Computed values

Formula	Symmetry	System	Method	Remark	Result
Sr3FeN3	Cmcm	-	r2SCAN	-	N rms displacement from equilibrium along a, ⟨u_a²⟩^(1/2), at 298 K 0.099 angstrom; r.m.s. amplitude of vibration of nitrogen parallel to the b axis at 298 K 0.091 angstrom; √⟨u_c²⟩ of N at 298 K 0.099 angstrom
Ba6IrSe2I3	C2/m	-	r2SCAN+rVV10	-	ΔE_f -1.68 eV/atom
Cu2AuAsS4	I-42m	-	r2SCAN	-	electric field gradient (EFG) V_zz at gold nuclei 12.5 ×10²¹ V/m²; asymmetry parameter of the electric field gradient at Au 0.00
Cs2NbAt2Br4	I4/mmm	-	r2SCAN+rVV10	-	J_s 0.034 T
LiCr3Cl8	R-3m	-	HSE06	-	maximum absolute site-projected moment within Cr spheres 3.59 μ_B
Ca3CoGa3Ge2	P-62m	-	r2SCAN	-	magnitude of the Co quadrupole coupling constant 91.5 MHz; maximum cobalt nuclear quadrupole resonance (NQR) frequency 18.8 MHz; electric field gradient (EFG) V_zz at gallium nuclei -7.36 ×10²¹ V/m²; asymmetry parameter of the electric field gradient at Ga 0.24; magnitude of the Ga quadrupole coupling constant 30.4 MHz; maximum gallium nuclear quadrupole resonance (NQR) frequency 15.4 MHz
SrP8N14	Cmcm	holes	HSE06 + spin-orbit coupling	-	Seebeck coefficient (1e+18 cm⁻³ doping, 600 K) 700 μV/K; Seebeck coefficient (1e+19 cm⁻³ doping, 600 K) 502 μV/K; Seebeck coefficient (1e+20 cm⁻³ doping, 600 K) 305 μV/K; Seebeck coefficient (1e+21 cm⁻³ doping, 600 K) 113 μV/K
ordered Cs0.5Rb1.5OsO4	P-3m1	-	r2SCAN	-	electric field gradient (EFG) V_zz at osmium nuclei -1.85 ×10²¹ V/m²; asymmetry parameter of the electric field gradient at Os 0.03
Ni2CoSi	P4/mmm	-	r2SCAN + spin-orbit coupling	-	local orbital moment on Ni for spin quantisation along the c axis 0.016 μ_B
Fe4IrGa	P4/mmm	-	r2SCAN + spin-orbit coupling	-	local orbital moment on Ir for spin quantisation along the c axis 0.126 μ_B; local orbital moment on Ga for spin quantisation along the c axis -0.004 μ_B; orbital moment of Ir for a-axis magnetisation 0.111 μ_B; orbital moment of Ga for a-axis magnetisation -0.002 μ_B
PbS(100) deposited on NaI(100)	-	-	r2SCAN+rVV10 with HSE06 band edges	this method missed its lab check	CBO (film relative to the substrate) -2.14 eV
Sc2In4O9	P-3c1	Mg on Sc's site, in the growth that favours it most	r2SCAN with HSE06 band edges	further charges may be stable	formation energy with the Fermi level at midgap 0.70 eV
NaOsF6	Fm-3m	-	r2SCAN + spin-orbit coupling	-	anisotropy constant K -0.097 MJ/m³; anisotropy energy E_ani -0.087 meV per magnetic atom
Ac3InGa5O14	P321	-	HSE06	-	maximum absolute site-projected moment within O spheres 0.22 μ_B
Pbcm TlF(100) on Fd-3m C(110)	-	-	r2SCAN+rVV10	-	separation work 0.30 J/m^2; interface dipole -0.02 eV
Zr2Mn2C3	C2/m	-	r2SCAN + spin-orbit coupling	-	anisotropy constant K 0.44 MJ/m³; anisotropy energy E_ani 0.12 meV per magnetic atom